Task: estimate the HSE06 on r2SCAN geometries result for an O atom (bonded to 1 Ga and 2 Zn; 2.74 Å from the defect) at an O vacancy holding one H (charge +1; as H on metal; the missing O was bonded to 2 Ga and 1 Zn; nearest metals Ga at 1.6 Å, Ga at 2.0 Å, Zn at 2.5 Å, Zn at 3.1 Å and Zn at 3.3 Å) in Ga-Zn-O in the amorphous phase (Ga:Zn at. ratio 1:1) (remark: such values missed their lab check; a learned potential made the glass).
Answer: C_Q (e²qQ/h) of ¹⁷O 5.63 MHz

Q: What does DFT (r2SCAN) give for an O atom (bonded to 3 Ga; 3.91 Å from the defect) at interstitial H (charge -1; as a hydroxyl; nearest metals Ga at 2.3 Å, Ga at 2.4 Å, Ga at 2.6 Å, Ga at 2.7 Å and Zn at 3.1 Å) in Ga-Zn-O in the amorphous phase (Ga:Zn at. ratio 5:1) (remark: such values missed their lab check; a learned potential made the glass; metals trap two of the electrons)?
A: The C_Q (e²qQ/h) of ¹⁷O is 4.87 MHz and the asymmetry parameter η of the electric field gradient tensor is 0.38.

Task: estimate the LAK on r2SCAN geometries result for an O atom (bonded to 3 In; 2.62 Å from the defect) at an O vacancy with one H 3.7 Å away (charge +1; as H on metal; the missing O was bonded to 3 In and 1 Zn; the metals nearest to the vacant site are Zn at 1.6 Å, In at 2.1 Å, In at 2.6 Å, Zn at 3.0 Å and In at 3.0 Å) in amorphous 5:1:3 indium-gallium-zinc oxide (remark: such values missed their lab check; a learned potential made the glass).
Answer: C_Q (e²qQ/h) of ¹⁷O 4.12 MHz

Task: estimate the HSE06 on r2SCAN geometries result for an O atom (of a hydroxyl; neighbours Zn at 2.25 Å (which has 4 O), In at 2.25 Å (4 O), In at 2.40 Å (6 O); H at 0.973 Å; 0.97 Å from the defect) at interstitial H (charge -1; as a hydroxyl; nearest metals Zn at 2.5 Å, Zn at 2.7 Å, In at 2.8 Å, In at 2.8 Å and In at 2.9 Å) in In-Zn-O in the amorphous phase (In:Zn at. ratio 5:1) (remark: such values missed their lab check; a learned potential made the glass; it may ionize in a larger cell; metals trap two of the electrons, and in HSE06 such forms are almost never as stable as charge +1).
Answer: C_Q (e²qQ/h) of ¹⁷O -6.46 MHz and asymmetry parameter η of the electric field gradient tensor 0.12

Q: What does DFT (r2SCAN) give for an O atom (bonded to 3 In and 1 Ga; 3.98 Å from the defect) at interstitial H (charge -1; as H on metal; nearest metals In at 1.9 Å, In at 2.2 Å, Ga at 2.8 Å, Zn at 2.9 Å and In at 2.9 Å) in amorphous 3:1:1 indium-gallium-zinc oxide (remark: such values missed their lab check; a learned potential made the glass; usually not the lowest form at this charge)?
A: The C_Q (e²qQ/h) of ¹⁷O is -1.45 MHz and the asymmetry parameter η of the electric field gradient tensor is 0.34.

Task: estimate the LAK on r2SCAN geometries result for an O atom (bonded to 1 In, 1 Ga and 2 Zn; 3.90 Å from the defect) at interstitial H (charge -1; as a hydroxyl; nearest metals Zn at 2.6 Å, Ga at 2.7 Å, In at 2.7 Å, In at 2.7 Å and Zn at 3.1 Å) in amorphous 2:1:1 indium-gallium-zinc oxide (remark: such values missed their lab check; a learned potential made the glass; it may ionize in a larger cell; metals trap two of the electrons, and in HSE06 such forms are almost never as stable as charge +1; the sign means little, as η is near 1).
Answer: C_Q (e²qQ/h) of ¹⁷O 3.33 MHz

Task: estimate the LAK on r2SCAN geometries result for an O atom (of a hydroxyl; neighbours In at 2.16 Å (which has 5 O), In at 2.36 Å (6 O); H at 0.976 Å; 0.98 Å from the defect) at interstitial H (charge +1; as a hydroxyl; nearest metals In at 2.6 Å, In at 2.6 Å, In at 3.0 Å, In at 3.4 Å and In at 3.4 Å) in amorphous In-Ga oxide (In:Ga = 1:1) (remark: such values missed their lab check; a learned potential made the glass).
Answer: C_Q (e²qQ/h) of ¹⁷O -6.50 MHz and asymmetry parameter η of the electric field gradient tensor 0.54

Q: What does HSE06 on r2SCAN geometries give for an O atom (bonded to 1 In and 3 Zn; 3.01 Å from the defect) at interstitial H (charge -1; as a hydroxyl; nearest metals Zn at 2.5 Å, In at 2.8 Å, Zn at 2.9 Å, Zn at 3.1 Å and In at 3.1 Å) in amorphous In-Zn oxide (In:Zn = 1:2) (remark: such values missed their lab check; a learned potential made the glass; it may ionize in a larger cell; metals trap two of the electrons, and in HSE06 such forms are almost never as stable as charge +1)?
A: The C_Q (e²qQ/h) of ¹⁷O is 3.04 MHz.

Task: estimate the LAK on r2SCAN geometries result for an O atom (bonded to 2 In and 1 Ga; 3.76 Å from the defect) at an O vacancy (charge 0; the missing O was bonded to 1 In, 1 Ga and 1 Zn; nearest metals Ga at 1.6 Å, In at 1.6 Å, Zn at 2.0 Å, In at 3.3 Å and Zn at 3.4 Å) in amorphous 2:1:2 indium-gallium-zinc oxide (remark: such values missed their lab check; a learned potential made the glass).
Answer: C_Q (e²qQ/h) of ¹⁷O 3.67 MHz

Task: estimate the DFT (r2SCAN) result for an O atom (bonded to 2 Ga and 1 Zn; 3.03 Å from the defect) at interstitial H (charge -1; as H on metal; nearest metals Zn at 1.8 Å, In at 1.9 Å, Ga at 2.6 Å, Ga at 3.0 Å and In at 3.0 Å) in amorphous In-Ga-Zn oxide (In:Ga:Zn = 3:2:1) (remark: such values missed their lab check; a learned potential made the glass; usually not the lowest form at this charge).
Answer: C_Q (e²qQ/h) of ¹⁷O 5.02 MHz and asymmetry parameter η of the electric field gradient tensor 0.62

Q: What does HSE06 on r2SCAN geometries give for an O atom (bonded to 3 Ga; 3.26 Å from the defect) at interstitial H (charge -1; as a hydroxyl; nearest metals Ga at 2.4 Å, Ga at 2.5 Å, Ga at 2.7 Å, Ga at 3.3 Å and Ga at 3.3 Å) in amorphous-phase Ga2O3 (remark: such values missed their lab check; a learned potential made the glass; metals trap two of the electrons; includes a lasting rearrangement of the glass)?
A: The C_Q (e²qQ/h) of ¹⁷O is 6.11 MHz.

Q: What does DFT (r2SCAN) give for an O atom (bonded to 3 In and 1 Zn; 2.78 Å from the defect) at an O vacancy with one H 3.3 Å away (charge -1; as H on metal; the missing O was bonded to 3 In and 1 Zn; the metals nearest to the vacant site are In at 1.8 Å, In at 1.9 Å, In at 2.0 Å, In at 3.4 Å and In at 3.5 Å) in In-Zn-O in the amorphous phase (In:Zn at. ratio 2:1) (remark: such values missed their lab check; a learned potential made the glass; metals trap two of the electrons, and in HSE06 such forms are almost never as stable as charge +1)?
A: The C_Q (e²qQ/h) of ¹⁷O is 1.47 MHz and the asymmetry parameter η of the electric field gradient tensor is 0.65.

Q: What does DFT (r2SCAN) give for an O atom (bonded to 1 In and 2 Ga; 3.57 Å from the defect) at an O vacancy holding one H (charge -1; as H on metal; the missing O was bonded to 2 In and 2 Zn; nearest metals Zn at 1.8 Å, Zn at 2.0 Å, In at 2.1 Å, In at 2.6 Å and Zn at 3.8 Å) in amorphous-phase InGaZnO4 (remark: such values missed their lab check; a learned potential made the glass; it may ionize in a larger cell; metals trap two of the electrons, and in HSE06 such forms are almost never as stable as charge +1)?
A: The C_Q (e²qQ/h) of ¹⁷O is 4.90 MHz and the asymmetry parameter η of the electric field gradient tensor is 0.33.

Q: What does DFT (r2SCAN) give for an O atom (bonded to 3 In at 2.05 to 2.09 Å) in In-Ga-O in the amorphous phase (In:Ga at. ratio 1:2) (pristine structure from quench run 4) (remark: such values missed their lab check; a learned potential made the glass)?
A: The C_Q (e²qQ/h) of ¹⁷O is 4.27 MHz and the asymmetry parameter η of the electric field gradient tensor is 0.22.

Task: estimate the DFT (r2SCAN) result for an O atom (bonded to 2 In and 1 Ga; 2.54 Å from the defect) at an O vacancy holding one H (charge -1; as H on metal; the missing O was bonded to 2 In, 1 Ga and 1 Zn; nearest metals In at 1.7 Å, Ga at 1.8 Å, Zn at 2.3 Å, In at 2.5 Å and Zn at 3.8 Å) in amorphous 4:1:1 indium-gallium-zinc oxide (remark: such values missed their lab check; a learned potential made the glass; metals trap two of the electrons, and in HSE06 such forms are almost never as stable as charge +1).
Answer: C_Q (e²qQ/h) of ¹⁷O 6.03 MHz and asymmetry parameter η of the electric field gradient tensor 0.20

Q: What does DFT (r2SCAN) give for an O atom (bonded to 1 In, 2 Ga and 1 Zn; 2.57 Å from the defect) at an O vacancy holding one H (charge -1; as H on metal; the missing O was bonded to 2 Ga; nearest metals Ga at 1.9 Å, Ga at 2.3 Å, Zn at 2.6 Å, Ga at 2.9 Å and Zn at 3.0 Å) in amorphous In-Ga-Zn oxide (In:Ga:Zn = 1:4:1) (remark: such values missed their lab check; a learned potential made the glass; metals trap two of the electrons, and in HSE06 such forms are almost never as stable as charge +1)?
A: The C_Q (e²qQ/h) of ¹⁷O is -2.93 MHz and the asymmetry parameter η of the electric field gradient tensor is 0.18.

Task: estimate the LAK on r2SCAN geometries result for an O atom (bonded to 1 In, 2 Ga and 1 Zn; 3.10 Å from the defect) at interstitial H (charge -1; as H on metal; nearest metals Zn at 1.6 Å, Ga at 1.7 Å, Ga at 3.5 Å, In at 3.5 Å and In at 3.6 Å) in amorphous 1:1:2 indium-gallium-zinc oxide (remark: such values missed their lab check; a learned potential made the glass; usually not the lowest form at this charge).
Answer: C_Q (e²qQ/h) of ¹⁷O 3.55 MHz

Q: What does HSE06 on r2SCAN geometries give for an O atom (bonded to 2 In and 2 Zn; 2.89 Å from the defect) at interstitial H (charge -1; as a hydroxyl; nearest metals In at 2.6 Å, Zn at 2.6 Å, In at 2.6 Å, In at 2.9 Å and Zn at 2.9 Å) in In-Zn-O in the amorphous phase (In:Zn at. ratio 1:1) (remark: such values missed their lab check; a learned potential made the glass; metals trap two of the electrons, and in HSE06 such forms are almost never as stable as charge +1; includes a lasting rearrangement of the glass)?
A: The C_Q (e²qQ/h) of ¹⁷O is -2.45 MHz.

Q: What does DFT (r2SCAN) give for an O atom (bonded to 2 In and 2 Ga at 1.82 to 2.38 Å) in In-Ga-O in the amorphous phase (In:Ga at. ratio 3:1) (pristine structure from quench run 8) (remark: such values missed their lab check; a learned potential made the glass)?
A: The C_Q (e²qQ/h) of ¹⁷O is 3.64 MHz and the asymmetry parameter η of the electric field gradient tensor is 0.11.

Q: What does DFT (r2SCAN) give for an O atom (bonded to 1 In, 1 Ga and 2 Zn; 3.62 Å from the defect) at an O vacancy holding two H (charge +2; as one H on metal and a hydroxyl; the missing O was bonded to 1 Ga and 3 Zn; nearest metals Zn at 1.8 Å, Zn at 1.9 Å, Ga at 2.2 Å, Zn at 2.9 Å and Ga at 3.3 Å) in amorphous 1:3:2 indium-gallium-zinc oxide (remark: such values missed their lab check; a learned potential made the glass)?
A: The C_Q (e²qQ/h) of ¹⁷O is -1.61 MHz and the asymmetry parameter η of the electric field gradient tensor is 0.87.

Task: estimate the LAK on r2SCAN geometries result for an O atom (bonded to 2 In and 1 Ga; to 2 In, 1 Ga and 1 Zn without the defect; 2.51 Å from the defect) at an O vacancy (charge +2; the missing O was bonded to 4 In; nearest metals In at 2.3 Å, In at 2.5 Å, In at 2.6 Å, Zn at 3.2 Å and In at 3.4 Å) in amorphous 4:2:3 indium-gallium-zinc oxide (remark: such values missed their lab check; a learned potential made the glass).
Answer: C_Q (e²qQ/h) of ¹⁷O 4.64 MHz

Q: What does DFT (r2SCAN) give for an O atom (neighbours Ga at 1.85 Å (which has 4 O), Zn at 1.97 Å (3 O), Zn at 2.04 Å (5 O), Zn at 2.21 Å (4 O); 2.92 Å from the defect) at an O vacancy (charge 0; the missing O was bonded to 1 Ga and 3 Zn; nearest metals Ga at 1.6 Å, Zn at 1.6 Å, Zn at 2.1 Å, Zn at 2.4 Å and Ga at 3.4 Å) in amorphous 1:3:6 indium-gallium-zinc oxide (remark: such values missed their lab check; a learned potential made the glass)?
A: The C_Q (e²qQ/h) of ¹⁷O is -3.22 MHz and the asymmetry parameter η of the electric field gradient tensor is 0.72.

Task: estimate the LAK on r2SCAN geometries result for an O atom (bonded to 1 In, 1 Ga and 1 Zn; 2.70 Å from the defect) at an O vacancy holding one H (charge -1; as H on metal; the missing O was bonded to 2 In and 1 Ga; nearest metals In at 1.6 Å, Ga at 2.4 Å, In at 2.4 Å, Ga at 2.8 Å and Zn at 3.1 Å) in amorphous 2:3:1 indium-gallium-zinc oxide (remark: such values missed their lab check; a learned potential made the glass; metals trap two of the electrons, and in HSE06 such forms are almost never as stable as charge +1).
Answer: C_Q (e²qQ/h) of ¹⁷O 4.90 MHz

Q: What does HSE06 on r2SCAN geometries give for an O atom (bonded to 1 In and 3 Zn at 1.85 to 2.13 Å) in In-Zn-O in the amorphous phase (In:Zn at. ratio 1:3) (pristine structure from quench run 6) (remark: such values missed their lab check; a learned potential made the glass)?
A: The C_Q (e²qQ/h) of ¹⁷O is 2.86 MHz.